Simulation summary

At the PBEsol level, rhombohedral Na2BeGeCl6 in No. 146 shows an elastic constant C44 of 6.21 GPa, a highest zone-centre vibration of the computed cell of 707.9 cm⁻¹, a Poisson's ratio (Hill average) of 0.321, a longitudinal speed of sound in a polycrystal of 3.251 km/s, a transverse speed of sound in a polycrystal of 1.669 km/s and an elastic Debye temperature of 191.1 K.

According to PET-OMat-S (machine-learned potential), tetragonal NiCu2Zn3 in No. 123 has an elastic constant C44 of 79.66 GPa, a Poisson's ratio (Hill average) of 0.339, a longitudinal speed of sound in a polycrystal of 4.632 km/s, a transverse speed of sound in a polycrystal of 2.285 km/s and an elastic Debye temperature of 327.8 K.

At the PBEsol level, rhombohedral HfTeH2 in No. 160 shows an elastic constant C44 of 46.08 GPa, a Poisson's ratio (Hill average) of 0.226, a longitudinal speed of sound in a polycrystal of 4.414 km/s, a transverse speed of sound in a polycrystal of 2.627 km/s and an elastic Debye temperature of 365.1 K.

According to PET-OMAD-S (machine-learned potential), tetragonal PdAu4 in No. 87 has an elastic constant C44 of 42.61 GPa, a highest zone-centre vibration of the computed cell of 154.0 cm⁻¹, a Poisson's ratio (Hill average) of 0.414, a longitudinal speed of sound in a polycrystal of 3.430 km/s, a transverse speed of sound in a polycrystal of 1.311 km/s and an elastic Debye temperature of 174.3 K.